[LAK on r2SCAN geometries] non-crystalline Ga-Zn oxide of metal composition Ga:Zn = 1:1, O atom (bonded to 3 Ga at 1.84 to 1.99 Å), defect-free, melt-quenched sample 7 (remark: such values missed their lab check; a learned potential made the glass): ¹⁷O QCC (C_Q) = 3.73 MHz
[HSE06 on r2SCAN geometries] amorphous phase of In-Ga-Zn-O with 1:1:4 cation stoichiometry, O atom (neighbours Zn at 1.88 Å (which has 4 O), Zn at 2.01 Å (4 O), In at 2.17 Å (4 O), In at 2.38 Å (4 O); 2.62 Å from the defect) at an O vacancy holding one H (charge -1; as H on metal; the missing O was bonded to 1 In, 1 Ga and 2 Zn; nearest metals Ga at 1.9 Å, Zn at 2.1 Å, In at 2.4 Å, Zn at 2.6 Å and In at 3.3 Å) (remark: such values missed their lab check; a learned potential made the glass; it may ionize in a larger cell; metals trap two of the electrons, and in HSE06 such forms are almost never as stable as charge +1): ¹⁷O QCC (C_Q) = -1.96 MHz, electric field gradient asymmetry parameter = 0.74
[HSE06 on r2SCAN geometries] amorphous phase of In-Ga-Zn-O with 5:1:6 cation stoichiometry, O atom (bonded to 4 In; to 3 In without the defect; 2.74 Å from the defect) at an O vacancy holding two H (charge 0; as two H on metals; the missing O was bonded to 1 In and 2 Zn; nearest metals Zn at 1.9 Å, In at 2.1 Å, Zn at 2.1 Å, Zn at 2.8 Å and Zn at 3.0 Å) (remark: such values missed their lab check; a learned potential made the glass; includes a lasting rearrangement of the glass): ¹⁷O QCC (C_Q) = 3.43 MHz
[r2SCAN with semicore states] non-crystalline In-Zn oxide of metal composition In:Zn = 2:1, O atom (bonded to 2 In and 2 Zn at 1.94 to 2.23 Å), defect-free, melt-quenched sample 4 (remark: such values missed their lab check; a learned potential made the glass; the sign means little, as η is near 1): ¹⁷O QCC (C_Q) = 2.96 MHz
[DFT-r2SCAN] non-crystalline In-Zn oxide of metal composition In:Zn = 1:3, O atom (bonded to 1 In and 3 Zn; 2.48 Å from the defect) at interstitial H (charge -1; as H on metal; nearest metals Zn at 1.6 Å, Zn at 1.7 Å, Zn at 2.7 Å, In at 2.9 Å and Zn at 3.2 Å) (remark: such values missed their lab check; a learned potential made the glass; usually not the lowest form at this charge; includes a lasting rearrangement of the glass): ¹⁷O QCC (C_Q) = -1.37 MHz, electric field gradient asymmetry parameter = 0.89
[r2SCAN with semicore states] amorphous In-Ga-Zn oxide (In:Ga:Zn = 1:4:1), O atom (bonded to 2 In and 1 Ga at 1.84 to 2.27 Å), defect-free, quenched sample 5 (remark: such values missed their lab check; a learned potential made the glass): ¹⁷O QCC (C_Q) = 5.68 MHz
[HSE06 on r2SCAN geometries] amorphous In-Ga oxide (In:Ga = 1:1), O atom (bonded to 3 In and 1 Ga; 3.21 Å from the defect) at an O vacancy (charge +2; the missing O was bonded to 1 In and 2 Ga; nearest metals Ga at 1.8 Å, Ga at 2.3 Å, In at 2.5 Å, In at 3.1 Å and In at 3.4 Å) (remark: such values missed their lab check; a learned potential made the glass; the sign means little, as η is near 1): ¹⁷O QCC (C_Q) = -2.81 MHz
[HSE06 on r2SCAN geometries] non-crystalline In-Zn oxide of metal composition In:Zn = 1:5, O atom (bonded to 3 Zn; 3.67 Å from the defect) at interstitial H (charge +1; as a hydroxyl; nearest metals In at 2.5 Å, Zn at 2.5 Å, Zn at 2.6 Å, Zn at 2.8 Å and Zn at 2.8 Å) (remark: such values missed their lab check; a learned potential made the glass; includes a lasting rearrangement of the glass): ¹⁷O QCC (C_Q) = 4.63 MHz
[LAK on r2SCAN geometries] amorphous In2O3 (a-In2O3), O atom (bonded to 4 In at 2.15 to 2.28 Å), defect-free, melt-quenched sample 5 (remark: such values missed their lab check; a learned potential made the glass): ¹⁷O QCC (C_Q) = 3.01 MHz
[HSE06 on r2SCAN geometries] non-crystalline Ga-Zn oxide of metal composition Ga:Zn = 2:1, O atom (bonded to 1 Ga and 3 Zn; to 1 Ga and 2 Zn without the defect; 2.77 Å from the defect) at an O vacancy with one H 4.1 Å away (charge -1; as H on metal; the missing O was bonded to 2 Ga and 1 Zn; the metals nearest to the vacant site are Zn at 1.3 Å, Ga at 1.4 Å, Ga at 2.5 Å, Ga at 3.3 Å and Ga at 3.7 Å) (remark: such values missed their lab check; a learned potential made the glass; metals trap two of the electrons; includes a lasting rearrangement of the glass): ¹⁷O QCC (C_Q) = 4.09 MHz
[LAK on r2SCAN geometries] amorphous phase of In-Ga-Zn-O with 3:2:1 cation stoichiometry, O atom (bonded to 3 In; 3.67 Å from the defect) at an O vacancy (charge +2; the missing O was bonded to 4 In; nearest metals In at 2.4 Å, In at 2.4 Å, In at 2.6 Å, In at 2.7 Å and Ga at 3.3 Å) (remark: such values missed their lab check; a learned potential made the glass; includes a lasting rearrangement of the glass): ¹⁷O QCC (C_Q) = 5.02 MHz
[r2SCAN with semicore states] amorphous In-Ga-Zn oxide (In:Ga:Zn = 1:2:1), O atom (bonded to 1 In, 2 Ga and 1 Zn at 1.90 to 2.19 Å), defect-free, quenched sample 8 (remark: such values missed their lab check; a learned potential made the glass): ¹⁷O QCC (C_Q) = -1.16 MHz
[DFT-r2SCAN] amorphous Ga2O3, O atom (bonded to 3 Ga; 3.33 Å from the defect) at an O vacancy (charge +2; the missing O was bonded to 3 Ga; nearest metals Ga at 1.8 Å, Ga at 2.1 Å, Ga at 2.4 Å, Ga at 2.8 Å and Ga at 3.3 Å) (remark: such values missed their lab check; a learned potential made the glass; the structure isn't a minimum in HSE06; includes a lasting rearrangement of the glass): ¹⁷O QCC (C_Q) = 4.79 MHz, electric field gradient asymmetry parameter = 0.30
[LAK on r2SCAN geometries] non-crystalline In-Zn oxide of metal composition In:Zn = 1:2, O atom (bonded to 1 In and 3 Zn at 2.01 to 2.21 Å), defect-free, melt-quenched sample 7 (remark: such values missed their lab check; a learned potential made the glass): ¹⁷O QCC (C_Q) = 3.00 MHz
[DFT-r2SCAN] non-crystalline In-Ga oxide of metal composition In:Ga = 1:2, O atom (bonded to 3 Ga; 3.49 Å from the defect) at an O vacancy holding one H (charge +1; as H on metal; the missing O was bonded to 2 In and 2 Ga; nearest metals Ga at 1.9 Å, In at 2.1 Å, In at 2.3 Å, Ga at 2.5 Å and Ga at 3.7 Å) (remark: such values missed their lab check; a learned potential made the glass; the structure isn't a minimum in HSE06): ¹⁷O QCC (C_Q) = 6.16 MHz, electric field gradient asymmetry parameter = 0.28
[DFT-r2SCAN] amorphous phase of In-Ga-Zn-O with 1:3:2 cation stoichiometry, O atom (bonded to 2 Ga and 1 Zn; 2.37 Å from the defect) at interstitial H (charge -1; as H on metal; nearest metals Ga at 1.6 Å, Zn at 1.8 Å, Ga at 3.1 Å, In at 3.2 Å and Ga at 3.3 Å) (remark: such values missed their lab check; a learned potential made the glass; usually not the lowest form at this charge): ¹⁷O QCC (C_Q) = 5.41 MHz, electric field gradient asymmetry parameter = 0.17
[DFT-r2SCAN] non-crystalline In-Ga oxide of metal composition In:Ga = 1:5, O atom (bonded to 3 Ga; 3.68 Å from the defect) at interstitial H (charge +1; as a hydroxyl; nearest metals Ga at 2.4 Å, Ga at 2.5 Å, In at 2.5 Å, Ga at 2.7 Å and Ga at 3.3 Å) (remark: such values missed their lab check; a learned potential made the glass): ¹⁷O QCC (C_Q) = 6.86 MHz, electric field gradient asymmetry parameter = 0.27
[LAK on r2SCAN geometries] non-crystalline In-Ga oxide of metal composition In:Ga = 2:1, O atom (neighbours Ga at 1.88 Å (which has 4 O), In at 2.13 Å (5 O), In at 2.23 Å (5 O), In at 2.53 Å (6 O); 1.82 Å from the defect) at an O vacancy (charge +2; the missing O was bonded to 1 In and 2 Ga; nearest metals Ga at 2.1 Å, Ga at 2.2 Å, In at 2.3 Å, Ga at 3.2 Å and In at 3.5 Å) (remark: such values missed their lab check; a learned potential made the glass): ¹⁷O QCC (C_Q) = -3.40 MHz, electric field gradient asymmetry parameter = 0.78
[r2SCAN with semicore states] amorphous In-Ga-Zn oxide (In:Ga:Zn = 3:1:1), O atom (bonded to 3 In and 1 Zn at 2.01 to 2.21 Å), defect-free, quenched sample 5 (remark: such values missed their lab check; a learned potential made the glass): ¹⁷O QCC (C_Q) = -1.65 MHz
[HSE06 on r2SCAN geometries] amorphous phase of In-Ga-Zn-O with 4:1:1 cation stoichiometry, O atom (bonded to 2 In and 1 Ga; 3.57 Å from the defect) at an O vacancy holding one H (charge -1; as H on metal; the missing O was bonded to 2 In, 1 Ga and 1 Zn; nearest metals In at 1.7 Å, Ga at 1.8 Å, Zn at 2.3 Å, In at 2.5 Å and Zn at 3.8 Å) (remark: such values missed their lab check; a learned potential made the glass; metals trap two of the electrons, and in HSE06 such forms are almost never as stable as charge +1): ¹⁷O QCC (C_Q) = 4.91 MHz
[LAK on r2SCAN geometries] amorphous phase of In-Ga-Zn-O with 1:3:6 cation stoichiometry, O atom (bonded to 1 In, 1 Ga and 2 Zn; 1.74 Å from the defect) at an O vacancy (charge 0; the missing O was bonded to 1 Ga and 3 Zn; nearest metals Zn at 1.7 Å, Zn at 1.7 Å, Zn at 1.9 Å, Ga at 2.1 Å and Ga at 3.3 Å) (remark: such values missed their lab check; a learned potential made the glass): ¹⁷O QCC (C_Q) = 3.01 MHz
[LAK on r2SCAN geometries] non-crystalline Ga-Zn oxide of metal composition Ga:Zn = 1:2, O atom (bonded to 2 Ga and 2 Zn at 1.86 to 2.24 Å), defect-free, melt-quenched sample 4 (remark: such values missed their lab check; a learned potential made the glass): ¹⁷O QCC (C_Q) = -3.41 MHz
[LAK on r2SCAN geometries] amorphous InGaZnO4 of low density (5.24 g/cm³), O atom (bonded to 2 In and 2 Zn; 3.78 Å from the defect) at an O vacancy with one H 3.7 Å away (charge -1; as H on metal; the missing O was bonded to 1 In and 2 Zn; the metals nearest to the vacant site are In at 1.7 Å, Zn at 1.8 Å, Zn at 1.9 Å, Zn at 2.5 Å and Zn at 3.2 Å) (remark: such values missed their lab check; a learned potential made the glass; metals trap two of the electrons, and in HSE06 such forms are almost never as stable as charge +1): ¹⁷O QCC (C_Q) = 0.94 MHz
[DFT-r2SCAN] non-crystalline In-Ga oxide of metal composition In:Ga = 3:1, O atom (neighbours Ga at 1.93 Å (which has 4 O), In at 2.20 Å (5 O), In at 2.37 Å (5 O), In at 2.42 Å (6 O); 3.18 Å from the defect) at an O vacancy (charge 0; the missing O was bonded to 2 In and 2 Ga; nearest metals Ga at 1.7 Å, In at 2.3 Å, Ga at 2.4 Å, In at 2.5 Å and Ga at 3.5 Å) (remark: such values missed their lab check; a learned potential made the glass; the structure isn't a minimum in HSE06; it may ionize in a larger cell): ¹⁷O QCC (C_Q) = 2.82 MHz, electric field gradient asymmetry parameter = 0.77